{"formula": "AgCdCl4", "sg": "P21/c", "xc": "HSE06", "theoretical bandgap energy [eV]": 1.53}
{"formula": "Sr4Ta2O9", "sg": "Pbcn, #60", "xc": "r²SCAN", "conduction-band density-of-states effective mass [m0]": 0.69, "effective density of states in the conduction band at room temperature [per cm³]": 1.5e+19, "energy separation between the two lowest conduction bands [eV]": 0.26, "mh* [m0]": 14, "mh* (DOS) [m0]": 8.2, "effective valence band density of states (300 K) [per cm³]": 5.9e+20}